Calculated properties

1. gaseous TeCl(OEt), name: chloro(ethoxo)tellurium: ωB97X-D3(BJ) stockholder (Hirshfeld) charge on Te 0.30 e, stockholder (Hirshfeld) charge on Cl -0.16 e, stockholder (Hirshfeld) charge on the EtO ligand -0.14 e
2. gaseous TeMeCl⁻, doublet, anion of: chloro(methyl)tellurium: ωB97X-D3(BJ) stockholder (Hirshfeld) charge on Te -0.24 e, Hirshfeld partial charge on the methyl (Me) ligand -0.15 e, stockholder (Hirshfeld) charge on Cl -0.60 e, net Hirshfeld spin population at the Te site 0.74, Hirshfeld spin population ρ_s(CH₃) 0.04, net Hirshfeld spin population at the Cl site 0.23
3. gaseous TeCl4⁺, doublet, cation of: tellurium tetrachloride: ωB97X-D3(BJ) stockholder (Hirshfeld) charge on Te 0.75 e, minimum Hirshfeld charge on a single Cl atom 0.04 e, most positive chlorine Hirshfeld atomic charge 0.08 e, net Hirshfeld spin population at the Te site 0.21, lowest Hirshfeld spin population (N_α − N_β) on one Cl atom 0.03, highest Hirshfeld-partitioned spin population at a single Cl center 0.36
4. gaseous Te(SiMe3)⁻, singlet, anion of: (trimethylsilyl)tellurium: ωB97X-D3(BJ) stockholder (Hirshfeld) charge on Te -0.68 e, Hirshfeld charge on the trimethylsilyl ligand -0.33 e